Formula; Theory; Remark; Activation energy for migration of the Ge–vacancy pair on Ir sites [eV]
diffusion of germanium in bulk iridium; DFT-r2SCAN; this method missed its lab check; 2.17